CCSD(T)//ωB97X-D3(BJ) predicts that the gas-phase ion-pair formation e⁻ + Si(NH2)4 → Si(NH2)3⁺ + NH2⁻ + e⁻ (remark: not checked against measurements) has a thermochemical onset at 0 K of 9.51 eV.
ωB97M-V//ωB97X-D3(BJ) gives the gas-phase dissociative ionization e⁻ + EtC≡CEt → CH3CHCCCH2CH3⁺ + H + 2 e⁻ (parent molecule: 3-hexyne) a thermochemical onset at 0 K of 10.78 eV.
r2SCAN-D4//ωB97X-D3(BJ) predicts that the gas-phase dissociative ionization e⁻ + Cu(OiPr) → Cu + OiPr⁺ (rearranged) + 2 e⁻ (remark: not checked against measurements) has a thermochemical onset at 0 K of 8.33 eV.
B2GP-PLYP-D3(BJ)//ωB97X-D3(BJ) gives the gas-phase dissociative electron attachment e⁻ + AsH2(OEt) → AsH(OEt) + H⁻ (remark: not checked against measurements) a thermochemical onset at 0 K of 2.39 eV.
ωB97M-V//ωB97X-D3(BJ) predicts that the gas-phase ion-pair formation e⁻ + TiCpF → TiF⁺ + Cp⁻ + e⁻ (remark: not checked against measurements; unsure, as CCSD(T) disagrees) has a thermochemical onset at 0 K of 9.44 eV.
PBE0-D3(BJ)//ωB97X-D3(BJ) predicts that dissociative ionization of gaseous BCl₃(OH₂) to BCl₃⁺ + H₂O + 2e⁻ by electron impact (remark: not checked against measurements) has a thermochemical onset at 0 K of 11.46 eV.
ωB97M-V//ωB97X-D3(BJ) gives the gas-phase dissociative electron attachment e⁻ + SiH3Me → SiH2Me + H⁻ (remark: not checked against measurements) a thermochemical onset at 0 K of 3.20 eV.
PBE0-D3(BJ)//ωB97X-D3(BJ) predicts that the dissociative (e,2e) ionization of gas-phase Mo(C₂H₄)(CO)₅ to CO⁺ and neutral Mo(C₂H₄)(CO)₄ (remark: not checked against measurements) has a thermochemical onset at 0 K of 15.49 eV.